Calculated properties

According to r²SCAN, cherepanovite (RhAs) (ε = +1.6% along [001], all other strain components zero) (remark: doubtful) has a strain-induced change in total energy of 2.667 meV/atom.
At the GGA-PBEsol level, intermetallic Ti6CoPt (I4/mmm, No. 139) (biaxial ε∥ = +2%, (001) plane) shows a strain-induced change in total energy of 7.586 meV/atom and a mean in-plane stress σ∥ (positive = tensile) of 3.939 GPa.
At the SevenNet-0 (machine-learned potential) level, intermetallic Y3Zn2Ga (P-3m1, No. 164) (biaxial ε∥ = +1.6%, (0001) plane) shows a strain-induced change in total energy of 3.155 meV/atom and a mean in-plane stress σ∥ (positive = tensile) of 1.350 GPa.
At the r2SCAN+SOC level, La2SiO5 (C2/c, No. 15) (biaxial ε∥ = -3%, (001) plane) shows a strain-induced change in total energy of 10.47 meV/atom and a mean in-plane stress σ∥ (positive = tensile) of -3.241 GPa.
At the r²SCAN level, hafnium tin titanium sulfide (HfSn2TiS8) (C2/m, No. 12) (biaxial ε∥ = +2.4%, (001) plane) shows a strain-induced change in total energy of 7.913 meV/atom and a mean in-plane stress σ∥ (positive = tensile) of 2.333 GPa.
According to GGA-PBEsol, SnCdPb2Se2S2 (Pm, No. 6) (biaxial ε∥ = -0.8%, (100) plane) has a strain-induced change in total energy of 0.856 meV/atom and a mean in-plane stress σ∥ (positive = tensile) of -0.639 GPa.
At the EAM (force field) level, intermetallic Ti2Ag (I4/mmm, No. 139) (-0.75% strain applied along the [100] axis) shows a strain-induced change in total energy of 0.316 meV/atom and a stress along the uniaxial loading direction (positive for tension) of -0.769 GPa.
According to SevenNet-l3i5 (machine-learned potential), Sc7Ni2Te2 (Imm2) (-1.5% uniaxial strain along [100]) has a strain-induced change in total energy of 0.628 meV/atom and a stress along the uniaxial loading direction (positive for tension) of -0.644 GPa.
At the MACE-MPA-0 (machine-learned potential) level, barium strontium palladium telluride (Ba3SrPd4Te4) (C2, No. 5) (biaxial ε∥ = +1.5%, (010) plane) shows a strain-induced change in total energy of 3.039 meV/atom and a mean in-plane stress σ∥ (positive = tensile) of 1.053 GPa.
At the GFN1-xTB (tight binding) level, GeSi5 (P3m1, No. 156) (+1.2% strain applied along the [11-20] axis) shows a strain-induced change in total energy of 1.199 meV/atom and a stress along the uniaxial loading direction (positive for tension) of 1.424 GPa.
At the MACE-MPA-0 (machine-learned potential) level, intermetallic CrAu2 (I4/mmm, No. 139) (-1.2% strain applied along the [001] axis) shows a strain-induced change in total energy of 0.914 meV/atom and a stress along the uniaxial loading direction (positive for tension) of -1.436 GPa.
At the MEAM (force field) level, α-Co (P6_3/mmc, No. 194) (-1.6% strain applied along the [1-100] axis) shows a strain-induced change in total energy of 2.220 meV/atom and a stress along the uniaxial loading direction (positive for tension) of -4.051 GPa.